Computed values

We ran r2SCAN+rVV10 on V$_{\mathrm{Te}}$ (q = 0) in ordered Cd$_{0.5}$Zn$_{0.5}$Te (#160) (3a position, fractional coordinates 0, 0, 0.62, tellurium-rich environment) and found that its formation energy is 2.10 eV.

We ran r2SCAN with HSE06 band edges on V$_{\mathrm{O}}$ in Sr$_2$HfO$_4$ (#142) (crystallographic site 16d, x/a = 0, y/b = 0.25, z/c = 0.29) (remark: further charges may be stable; The perfect crystal gains by a distortion that a defect or a carrier set off in another calculation, so it is probably unstable at 0 K, and these numbers are for the undistorted form) and found that its emission width at 300 K (hole capture at charge +1) is 0.59 eV.

When V$_{\mathrm{Li}}$ in Li$_8$Ta$_2$O$_9$ (#2) (Wyckoff 2i, x = 0.45, y = 0.12, z = 0.26, growth conditions giving the defect its lowest formation energy) is calculated with r2SCAN with HSE06 band edges, the formation energy with Fermi level in mid gap is 0.53 eV.

When C$_{12}$H$_{16}$AgBF$_4$N$_4$O$_2$ (111) (#81) (N (out of CN) termination above 2 H (out of CH$_2$N), half a layer of C, HF, H, C$_3$H$_3$, half a layer of H and CH, from the bulk band edges) is calculated with r2SCAN+rVV10, the ionization potential is 6.99 eV.

We ran r2SCAN on AlSiP$_3$ (001) (#62) (2 P termination above P) and found that its surface energy is 0.76 J/m2.

When wurtzite MgTe (21$\bar{3}$0) (MgTe termination above MgTe, from the bulk band edges) is calculated with HSE06, the electron affinity is 2.99 eV.

We ran r2SCAN+rVV10 on C$_{12}$H$_8$Cl$_2$FeN$_4$ (010) (#14) (N termination above H, CH, N and C and, on the other side, Cl termination above Fe) and found that its mean surface energy is 0.30 J/m², its empty surface states below conduction bottom is 0.13 eV and its mean tensile surface stress averaged over directions is 0.1 N/m.

When Cu3Au-type TaIr$_3$ (110) (TaIr termination above 2 Ir) is calculated with r2SCAN, the work function is 3.97 eV.

We ran r2SCAN on the (010) surface of YPd2Ge (Pnma) (ending in half a plane of Pd over YGe) and found that its work function is 3.83 eV.

When a random alloy of Y0.5Pr0.5VO3 (Pnma) is calculated with r2SCAN+U, the mean nearest neighbour distances (Y–O) is 2.45 Å and the mean nearest neighbour distances (Pr–O) is 2.53 Å.

We ran RPA+ on r2SCAN's orbitals on Mg migration by the interstitial mechanism in SiO2 (α-quartz, charge +2) (remark: this method missed its lab check) and found that its migration barrier (along [0 0 1]) is 0.10 eV.

When N$_{\mathrm{Se}}$ in AgCd$_2$InSe$_4$ (#121) (growth conditions most conducive to defect formation) is calculated with r2SCAN+rVV10 with HSE06 band edges (remark: further charges may be stable), the formation energy with Fermi level in mid gap is 3.71 eV.